DFT results

Formula; Space group; System; Theory; Remark; Result
W2Rh3Co3; P-6m2; neutral W vacancy (site 2 of 2), 24-atom cell; rev-vdW-DF2; -; "density of states within about 0.4 eV of the Fermi energy 0.995 states/eV per atom; spin polarization near E_F -26.84 %; net μ_spin per cell 9.586 Bohr magnetons; maximum local spin moment 1.217 Bohr magnetons"
Y₂FeAl₄Ge₂; I4/mmm; neutral Ge-on-Al antisite (GeAl), 36 atoms per supercell; DFT-PBEsol; -; density of states within about 0.4 eV of the Fermi energy 0.375 states/eV per atom
ScV₂B₆; P6/mmm; neutral Sc-on-vanadium antisite (Sc_V), 27 atoms per supercell; DFT-PBEsol; -; density of states within about 0.4 eV of the Fermi energy 0.236 states/eV per atom
Ca2SnO4; Pbam; -; SCAN; doubtful: it includes the strain energy of another functional's geometry; formation energy from the elements -2.78 eV/atom
NbWMo2C2; P21; (001) surface, 18.2 Å film; SevenNet-l3i5 (machine-learned potential); -; surface energy γ 3.00 J/m²
double perovskite NaMgLaTeO₆; -; substitutional vanadium on the Te site, sublattice concentration 1/4; DFT (r2SCAN); -; "net μ_spin per cell 1 Bohr magnetons; maximum local spin moment 0.481 Bohr magnetons; median optical transition energy 7.226 eV"
ScRuGa; P-62m; neutral Sc vacancy, 27-atom cell, from the pure elements; DFT (r2SCAN); -; ΔE_f 3.52 eV
monoclinic BaIrO₃; C2/m; -; vdW-DF-cx; -; "density of states within about 0.4 eV of the Fermi energy 0.502 states/eV per atom; spin polarization near E_F -8.74 %; maximum local spin moment 0.466 Bohr magnetons"
MgPdAuZn(110); F4̄3m; 6.6 Å slab; DFT-PBEsol; -; density of states within about 0.2 eV of the Fermi energy 0.389 states/eV per atom
Ni₅GaAs; P4/mmm; -; PBEsol+DMFT; -; "long-time d-shell moment in the paramagnet (maximum over sites) 0.052 Bohr magnetons; largest unscreened (instantaneous) d-shell local moment 0.999 Bohr magnetons"
RbTlIn₂I₂Cl₂; P2/m; -; DFT (LDA); doubtful: it includes the strain energy of another functional's geometry; formation energy from the elements -0.99 eV/atom
Sc2Pd2Pb; P4/mbm; neutral Pb vacancy, 30-atom cell, from the pure elements; hybrid DFT (HSE06); doubtful: it includes the strain energy of another functional's geometry; ΔE_f 2.35 eV
Mg₂GeO₄; Pbam; -; MACE-MPA-0+D3(BJ) (machine-learned potential); -; formation energy from the elements -2.52 eV/atom
Pt3Ni5; C2/m; Ga substituting for Pt (site 2 of 2), 1 in 9; DFT-PBEsol; -; "density of states within about 0.4 eV of the Fermi energy 1.419 states/eV per atom; spin polarization near E_F -49.04 %; net μ_spin per cell 10.97 Bohr magnetons; maximum local spin moment 0.725 Bohr magnetons"
InGa₂Te₂Se; Cm; -; HSE06+D3(BJ); -; computed energy gap 1.58 eV
Al7P4As3; Cm; neutral Al vacancy (site 1 of 7), 42-atom cell; DFT (r2SCAN); -; "computed largest spacing between adjacent energy levels near the Fermi level 1.012 eV; computed ε(lowest unoccupied) − ε(highest occupied) 0.239 eV"